Relaxed structures from a DFT study of interstitial Na at the 30° Shockley partial in C (Fd-3m)

They can include metastable forms and reference structures, such as a clean host or a free molecule. Learned potentials proposed many of the starting structures, and made any amorphous part.

The defect in the dipole's cell (C576Na, charge +1), relaxed in r2SCAN:
577
Lattice="13.4648 -12.3769 0.6472 12.7765 12.3769 -0.4994 0 0 10.0687" pbc="T T T"
C 7.858 5.917 -0.174
C 10.813 3.852 -0.057
C 16.619 4.383 -0.08
C 12.257 5.909 -0.052
C 16.61 5.914 -0.088
C 9.331 6.428 -0.106
C 18.055 6.432 -0.13
C 9.347 7.979 -0.083
C 9.401 1.783 -0.025
C 13.772 1.8 0.007
C 10.847 2.31 -0.019
C 15.207 2.321 -0.017
C 15.179 3.861 -0.048
C 12.266 4.367 -0.045
C 13.711 6.421 -0.049
C 13.721 7.961 -0.033
C 10.822 8.486 -0.036
C 15.171 8.471 -0.043
C 10.866 10.03 0.018
C 15.195 10.01 -0.005
C 12.337 10.546 0.038
C 8.115 -0.292 0.132
C 12.394 -0.262 0.081
C 9.507 0.237 0.075
C 8.141 -1.854 0.205
C 18.373 -4.369 0.307
C 6.736 -3.942 0.311
C 6.735 -2.455 0.302
C 5.28 -4.429 0.373
C 19.853 -3.85 0.387
C 19.848 -2.314 0.401
C 3.853 -1.86 0.469
C 3.887 -0.282 0.562
C 2.507 0.251 0.626
C 21.444 -1.809 0.666
C 2.631 1.815 0.744
C 25.888 -0.262 0.77
C 24.473 0.27 0.812
C 4.131 2.317 0.806
C 4.162 3.863 0.865
C 21.629 -0.206 1.002
C 21.677 2.391 1.004
C 21.686 3.914 1.012
C 5.644 4.357 0.979
C 7.124 6.44 1.05
C 20.24 1.906 1.136
C 8.607 3.842 1.14
C 18.788 4.409 1.107
C 18.783 5.93 1.103
C 6.026 -0.437 1.201
C 7.182 1.745 1.155
C 15.945 1.811 1.242
C 8.638 2.294 1.187
C 17.372 2.342 1.197
C 13.002 3.854 1.222
C 17.35 3.878 1.166
C 10.071 4.364 1.18
C 14.448 4.371 1.212
C 10.064 5.911 1.171
C 14.438 5.908 1.204
C 11.528 6.423 1.202
C 15.885 6.422 1.184
C 11.542 7.967 1.223
C 15.89 7.954 1.195
C 13.005 8.479 1.238
C 14.571 -0.257 1.327
C 18.888 -0.211 1.346
C 11.655 0.251 1.33
C 16 0.267 1.3
C 11.591 1.795 1.264
C 13.034 2.313 1.255
C 13.041 10.022 1.283
C 14.497 10.537 1.282
C 11.756 -10.538 1.391
C 13.211 -10.025 1.39
C 13.242 -8.483 1.432
C 14.704 -7.974 1.448
C 11.787 -4.375 1.45
C 13.232 -3.859 1.439
C 13.197 -2.318 1.404
C 10.286 -1.815 1.416
C 14.638 -1.801 1.394
C 10.225 -0.272 1.358
C 7.346 0.202 1.351
C 10.354 -7.957 1.473
C 10.354 -6.425 1.481
C 14.712 -6.43 1.465
C 11.801 -5.912 1.46
C 16.176 -5.92 1.496
C 16.164 -4.373 1.484
C 8.886 -3.882 1.495
C 17.627 -3.853 1.525
C 8.86 -2.345 1.463
C 17.591 -2.306 1.475
C 6.009 -1.909 1.55
C 19.051 -1.768 1.526
C 19.118 -6.454 1.621
C 7.457 -5.936 1.558
C 7.45 -4.417 1.555
C 20.233 0.448 1.595
C 20.601 -4.376 1.698
C 4.558 -3.916 1.657
C 4.574 -2.393 1.672
C 22.091 -3.883 1.817
C 4.739 0.213 1.795
C 22.142 -2.342 1.895
C 23.637 -1.824 1.942
C 1.789 -0.271 1.867
C 0.373 0.26 1.907
C 23.774 -0.254 2.069
C 4.866 1.765 2.06
C 22.406 0.288 2.164
C 22.405 1.867 2.215
C 6.386 2.247 2.304
C 6.385 3.822 2.287
C 20.961 4.427 2.293
C 7.859 5.915 2.345
C 19.503 2.459 2.371
C 19.503 3.942 2.354
C 7.859 4.352 2.359
C 16.621 4.383 2.437
C 16.611 5.915 2.428
C 9.331 6.425 2.415
C 18.057 6.432 2.386
C 9.347 7.975 2.438
C 18.113 0.289 2.538
C 9.392 1.781 2.495
C 13.775 1.801 2.523
C 18.093 1.853 2.457
C 10.843 2.307 2.5
C 15.21 2.321 2.499
C 10.811 3.85 2.461
C 15.181 3.861 2.469
C 12.266 4.367 2.472
C 12.257 5.908 2.465
C 13.712 6.422 2.468
C 13.723 7.962 2.484
C 10.822 8.484 2.486
C 15.177 8.473 2.474
C 10.867 10.028 2.542
C 15.209 10.015 2.51
C 13.918 -10.549 2.635
C 12.401 -0.261 2.597
C 16.721 -0.244 2.583
C 9.467 0.239 2.605
C 13.832 0.257 2.575
C 12.336 10.545 2.562
C 11.059 -10.008 2.68
C 15.389 -10.035 2.658
C 11.076 -8.471 2.712
C 15.425 -8.492 2.707
C 12.525 -7.963 2.701
C 12.529 -6.425 2.715
C 13.983 -5.914 2.718
C 9.617 -4.386 2.741
C 13.969 -4.373 2.708
C 11.056 -3.864 2.708
C 15.422 -3.858 2.719
C 11.023 -2.325 2.675
C 15.383 -2.316 2.678
C 8.118 -1.835 2.727
C 12.458 -1.805 2.651
C 16.829 -1.79 2.684
C 8.023 -0.301 2.66
C 16.9 -7.989 2.756
C 8.184 -6.435 2.794
C 16.911 -6.437 2.774
C 9.629 -5.917 2.752
C 18.382 -5.927 2.841
C 18.38 -4.364 2.825
C 6.717 -3.899 2.832
C 6.701 -2.354 2.823
C 5.278 -4.42 2.891
C 19.86 -3.839 2.9
C 19.865 -2.271 2.885
C 3.888 -1.859 2.984
C 21.409 -1.782 3.131
C 3.992 -0.302 3.066
C 2.555 0.246 3.126
C 20.277 0.44 3.197
C 25.884 -0.263 3.303
C 24.472 0.268 3.344
C 2.643 1.811 3.256
C 4.136 2.309 3.318
C 21.601 -0.219 3.359
C 4.165 3.86 3.379
C 21.683 2.405 3.5
C 21.689 3.922 3.523
C 5.645 4.356 3.494
C 20.257 1.917 3.551
C 18.785 4.419 3.634
C 18.781 5.935 3.629
C 7.122 6.443 3.566
C 7.16 1.737 3.682
C 8.631 2.288 3.707
C 17.369 2.345 3.717
C 8.604 3.838 3.658
C 13.001 3.855 3.739
C 17.348 3.882 3.688
C 10.069 4.361 3.698
C 14.447 4.371 3.728
C 10.064 5.909 3.689
C 14.437 5.908 3.721
C 11.528 6.422 3.719
C 15.883 6.422 3.701
C 11.543 7.965 3.74
C 15.888 7.953 3.713
C 18.961 -0.204 3.764
C 11.657 0.252 3.838
C 15.993 0.267 3.823
C 11.592 1.795 3.779
C 15.942 1.813 3.764
C 13.033 2.314 3.77
C 13.006 8.478 3.755
C 13.044 10.021 3.798
C 14.501 10.537 3.797
C 11.757 -10.538 3.914
C 13.212 -10.024 3.911
C 13.195 -2.318 3.921
C 10.287 -1.815 3.927
C 14.636 -1.8 3.912
C 10.231 -0.27 3.865
C 14.567 -0.256 3.85
C 7.27 0.201 3.935
C 13.242 -8.482 3.95
C 10.356 -7.953 3.989
C 14.704 -7.972 3.966
C 10.356 -6.423 3.998
C 14.713 -6.429 3.982
C 11.802 -5.911 3.978
C 16.177 -5.918 4.013
C 11.787 -4.374 3.967
C 16.167 -4.37 4.001
C 8.886 -3.882 4.006
C 13.232 -3.859 3.956
C 17.633 -3.847 4.04
C 8.861 -2.345 3.974
C 17.602 -2.296 3.987
C 19.076 -1.744 4.017
C 19.119 -6.454 4.137
C 7.456 -5.934 4.068
C 7.451 -4.416 4.062
C 20.597 -4.367 4.21
C 4.553 -3.919 4.179
C 4.564 -2.4 4.209
C 5.984 -1.906 4.16
C 22.08 -3.871 4.329
C 22.113 -2.319 4.395
C 1.802 -0.272 4.375
C 4.66 0.219 4.379
C 0.386 0.258 4.413
C 23.61 -1.817 4.455
C 5.971 -0.434 4.525
C 23.705 -0.251 4.585
C 22.265 0.299 4.648
C 4.845 1.774 4.589
C 22.362 1.86 4.722
C 6.378 2.258 4.825
C 6.382 3.826 4.806
C 20.962 4.422 4.808
C 19.533 2.364 4.869
C 19.519 3.905 4.863
C 7.858 4.354 4.876
C 7.857 5.916 4.86
C 16.609 5.916 4.945
C 9.33 6.428 4.929
C 18.054 6.435 4.904
C 9.344 7.98 4.949
C 18.202 0.301 5.019
C 9.401 1.783 5.01
C 13.769 1.801 5.04
C 18.113 1.838 4.961
C 10.846 2.31 5.016
C 15.204 2.323 5.015
C 10.812 3.851 4.978
C 15.177 3.863 4.985
C 12.266 4.367 4.989
C 16.617 4.387 4.952
C 12.257 5.908 4.982
C 13.711 6.421 4.986
C 13.721 7.961 5.002
C 10.82 8.485 4.998
C 15.172 8.471 4.992
C 15.196 10.01 5.03
C 13.923 -10.549 5.149
C 12.391 -0.261 5.113
C 16.756 -0.243 5.079
C 9.506 0.237 5.109
C 13.821 0.257 5.091
C 10.861 10.029 5.05
C 12.335 10.545 5.073
C 11.042 -10.016 5.195
C 15.393 -10.036 5.173
C 11.069 -8.475 5.228
C 15.427 -8.493 5.222
C 12.522 -7.966 5.218
C 12.528 -6.426 5.232
C 13.982 -5.914 5.235
C 13.969 -4.373 5.224
C 11.053 -3.864 5.226
C 15.423 -3.857 5.235
C 11.019 -2.324 5.192
C 15.385 -2.314 5.191
C 8.141 -1.854 5.239
C 12.453 -1.805 5.167
C 16.835 -1.787 5.193
C 8.115 -0.292 5.167
C 16.901 -7.99 5.272
C 8.182 -6.432 5.311
C 16.911 -6.438 5.29
C 9.627 -5.916 5.269
C 9.614 -4.384 5.258
C 18.379 -4.362 5.34
C 6.736 -3.941 5.345
C 6.735 -2.455 5.337
C 18.382 -5.926 5.357
C 5.28 -4.427 5.408
C 19.853 -3.832 5.412
C 19.852 -2.254 5.388
C 3.853 -1.86 5.504
C 21.378 -1.771 5.644
C 3.888 -0.282 5.597
C 2.508 0.251 5.662
C 25.887 -0.263 5.803
C 24.47 0.267 5.84
C 2.632 1.815 5.779
C 4.131 2.317 5.84
C 21.514 -0.215 5.899
C 4.162 3.863 5.899
C 21.67 2.396 6.024
C 21.684 3.917 6.042
C 5.644 4.358 6.013
C 20.227 1.922 6.129
C 18.784 4.419 6.139
C 18.781 5.935 6.138
C 7.121 6.443 6.08
C 6.027 -0.437 6.236
C 7.182 1.745 6.189
C 8.638 2.294 6.221
C 17.365 2.351 6.221
C 8.607 3.842 6.174
C 17.346 3.885 6.196
C 10.07 4.364 6.214
C 14.447 4.372 6.246
C 10.063 5.912 6.205
C 14.437 5.909 6.239
C 11.527 6.424 6.236
C 15.885 6.423 6.218
C 15.89 7.955 6.229
C 18.875 -0.2 6.307
C 15.985 0.269 6.32
C 11.59 1.795 6.298
C 15.938 1.815 6.271
C 13.032 2.314 6.288
C 13.001 3.855 6.257
C 11.541 7.968 6.256
C 13.004 8.479 6.272
C 13.04 10.022 6.316
C 14.496 10.537 6.317
C 11.756 -10.54 6.423
C 13.212 -10.026 6.424
C 13.193 -2.319 6.436
C 14.632 -1.8 6.424
C 10.225 -0.272 6.393
C 14.562 -0.255 6.354
C 7.346 0.203 6.385
C 11.654 0.252 6.364
C 13.242 -8.484 6.466
C 10.353 -7.956 6.505
C 14.704 -7.974 6.482
C 10.354 -6.425 6.514
C 14.712 -6.43 6.499
C 11.801 -5.912 6.494
C 16.176 -5.92 6.529
C 11.786 -4.375 6.484
C 16.164 -4.372 6.516
C 8.886 -3.881 6.529
C 13.231 -3.86 6.472
C 8.86 -2.345 6.497
C 17.587 -2.301 6.499
C 10.286 -1.815 6.45
C 19.044 -1.749 6.522
C 20.208 0.447 6.467
C 7.456 -5.934 6.593
C 7.45 -4.415 6.59
C 17.626 -3.851 6.554
C 6.01 -1.909 6.585
C 19.118 -6.453 6.654
C 20.595 -4.368 6.721
C 4.558 -3.916 6.692
C 4.574 -2.393 6.707
C 22.079 -3.872 6.84
C 4.739 0.213 6.83
C 22.112 -2.327 6.899
C 1.788 -0.271 6.902
C 0.371 0.259 6.939
C 23.618 -1.821 6.963
C 23.75 -0.256 7.076
C 22.371 0.281 7.123
C 4.866 1.765 7.095
C 22.395 1.861 7.227
C 6.386 2.247 7.339
C 6.385 3.823 7.321
C 20.959 4.426 7.324
C 19.496 2.462 7.378
C 19.5 3.944 7.382
C 7.858 4.354 7.392
C 7.857 5.918 7.377
C 9.329 6.43 7.446
C 18.057 6.432 7.422
C 18.07 0.305 7.5
C 9.392 1.781 7.53
C 18.079 1.863 7.47
C 10.843 2.308 7.534
C 15.208 2.322 7.532
C 10.811 3.851 7.495
C 15.18 3.862 7.503
C 12.266 4.367 7.506
C 16.62 4.384 7.47
C 12.257 5.909 7.499
C 16.611 5.915 7.463
C 13.712 6.422 7.502
C 9.343 7.983 7.467
C 13.723 7.963 7.519
C 10.818 8.487 7.517
C 15.176 8.473 7.508
C 15.208 10.015 7.544
C 12.4 -0.261 7.631
C 16.692 -0.24 7.592
C 9.467 0.24 7.64
C 13.83 0.258 7.608
C 13.773 1.801 7.557
C 10.859 10.032 7.568
C 12.331 10.546 7.592
C 13.917 -10.55 7.668
C 11.054 -10.012 7.706
C 15.389 -10.035 7.692
C 11.073 -8.473 7.743
C 15.425 -8.493 7.741
C 12.523 -7.965 7.734
C 12.528 -6.426 7.748
C 13.967 -4.374 7.741
C 11.055 -3.865 7.743
C 11.023 -2.325 7.71
C 15.373 -2.317 7.705
C 12.457 -1.805 7.685
C 16.809 -1.79 7.701
C 8.024 -0.301 7.695
C 16.899 -7.99 7.79
C 8.184 -6.435 7.828
C 16.909 -6.438 7.807
C 9.628 -5.917 7.786
C 13.981 -5.915 7.752
C 9.617 -4.386 7.776
C 15.418 -3.86 7.751
C 8.118 -1.835 7.761
C 18.381 -5.928 7.874
C 5.278 -4.42 7.926
C 18.375 -4.367 7.855
C 6.717 -3.899 7.867
C 19.853 -3.84 7.925
C 6.702 -2.354 7.858
C 19.841 -2.275 7.887
C 3.887 -1.859 8.018
C 21.398 -1.783 8.147
C 3.992 -0.302 8.101
C 20.261 0.451 8.057
C 2.554 0.246 8.16
C 25.875 -0.262 8.329
C 21.597 -0.22 8.308
C 2.642 1.811 8.29
C 24.459 0.27 8.365
C 4.136 2.309 8.352
C 4.164 3.86 8.413
C 20.254 1.902 8.542
C 21.681 2.394 8.52
C 5.645 4.356 8.528
C 21.687 3.915 8.553
C 7.121 6.444 8.598
C 18.838 -0.192 8.662
C 7.16 1.738 8.716
C 8.631 2.289 8.741
C 17.367 2.345 8.746
C 8.603 3.84 8.692
C 17.348 3.88 8.722
C 10.069 4.363 8.731
C 18.787 4.41 8.668
C 10.063 5.911 8.722
C 18.783 5.931 8.665
C 15.884 6.421 8.736
C 15.888 7.952 8.748
C 11.593 1.795 8.814
C 15.94 1.813 8.797
C 13.034 2.314 8.805
C 13.002 3.854 8.774
C 14.448 4.371 8.763
C 14.437 5.908 8.756
C 11.528 6.423 8.753
C 11.542 7.968 8.773
C 13.005 8.479 8.788
C 13.042 10.022 8.83
C 14.499 10.537 8.829
C 11.751 -10.539 8.943
C 13.208 -10.025 8.943
C 14.634 -1.801 8.946
C 10.232 -0.271 8.9
C 14.565 -0.256 8.884
C 11.658 0.252 8.874
C 15.988 0.268 8.852
C 13.24 -8.483 8.983
C 10.354 -7.956 9.021
C 14.702 -7.974 8.999
C 10.355 -6.425 9.032
C 14.711 -6.431 9.016
C 11.801 -5.912 9.012
C 16.174 -5.921 9.047
C 11.787 -4.375 9.002
C 16.161 -4.376 9.034
C 8.886 -3.883 9.041
C 13.232 -3.86 8.991
C 8.862 -2.345 9.009
C 13.195 -2.319 8.956
C 17.569 -2.31 9.005
C 10.288 -1.816 8.962
C 18.993 -1.772 8.977
C 7.27 0.201 8.97
C 7.456 -5.937 9.103
C 7.451 -4.417 9.097
C 17.622 -3.857 9.07
C 19.117 -6.453 9.171
C 20.596 -4.365 9.242
C 4.553 -3.92 9.214
C 4.563 -2.4 9.243
C 5.984 -1.906 9.195
C 22.08 -3.87 9.362
C 22.124 -2.318 9.432
C 1.798 -0.272 9.407
C 4.659 0.219 9.413
C 0.38 0.259 9.445
C 23.614 -1.815 9.486
C 5.97 -0.434 9.559
C 23.711 -0.247 9.613
C 4.844 1.775 9.624
C 22.297 0.316 9.689
Na 20.254 -0.365 9.844
C 22.365 1.864 9.756
C 6.382 3.826 9.84
C 20.964 4.412 9.842
C 6.378 2.258 9.859
C 19.537 2.331 9.908
C 19.525 3.887 9.899
C 7.858 4.354 9.91
C 18.172 0.308 10.047
C 18.109 1.834 9.997
C 16.75 -0.246 10.119
C 13.826 0.257 10.128
C 13.92 -10.549 10.182
C 11.043 -10.013 10.229
C 15.391 -10.037 10.206
C 11.02 -2.325 10.227
C 15.384 -2.315 10.228
C 12.455 -1.805 10.203
C 16.833 -1.79 10.229
C 11.069 -8.475 10.262
C 15.426 -8.493 10.257
C 12.522 -7.966 10.252
C 16.9 -7.991 10.306
C 8.181 -6.438 10.345
C 12.528 -6.426 10.266
C 16.909 -6.439 10.324
C 9.627 -5.919 10.303
C 13.982 -5.915 10.269
C 9.614 -4.386 10.293
C 13.968 -4.373 10.259
C 11.054 -3.865 10.26
C 15.422 -3.859 10.27
C 18.38 -5.929 10.392
